Within DFT-PBEsol, Cu2AsBr (space group #156) is found to have a heat of formation of -0.01 eV atom⁻¹.

KNa3Ag8S6 (space group #8) was studied in DFT-PBEsol, where its heat of formation equals -0.44 eV atom⁻¹.

MnFeTe2 (space group #164) was studied in DFT-PBE, where its heat of formation equals -0.03 eV atom⁻¹.

In the lab, PbFCl (P4/nmm) shows a formation enthalpy of -534.7 kJ/mol (298 K). matlockite (PbFCl) (space group #129) was studied in PET-MAD-S 1.6 (machine-learned potential), where its heat of formation equals -2.06 eV atom⁻¹.

InGaSbBi (space group #160) was studied in DFT-PBEsol, where its heat of formation equals 0.01 eV atom⁻¹.

Within DFT (LDA), Ag3ClF2 (space group I4/mmm) (remark: doubtful: it includes the strain energy of another functional's geometry) is found to have a heat of formation of -0.77 eV atom⁻¹.

Within DFT (LDA), Sr4Zr3TiO12 (space group Im-3m) (remark: doubtful: it includes the strain energy of another functional's geometry) is found to have a heat of formation of -3.61 eV atom⁻¹.

Mg2HfSiAs4 (space group I-4) was studied in SevenNet-l3i5 (machine-learned potential), where its heat of formation equals -0.39 eV atom⁻¹.

Within DFT (LDA), In3GaTe2SeS (space group #8) (remark: doubtful: it includes the strain energy of another functional's geometry) is found to have a heat of formation of -0.39 eV atom⁻¹.

Within WC, HfTi3O8 (space group I-42m) (remark: doubtful: it includes the strain energy of another functional's geometry) is found to have a heat of formation of -3.13 eV atom⁻¹.

IrCoGeSi (space group #4) was studied in DFT-PBEsol, where its heat of formation equals -0.45 eV atom⁻¹.

HfTaC2 (space group #166) was studied in DFT-PBE, where its heat of formation equals -0.87 eV atom⁻¹.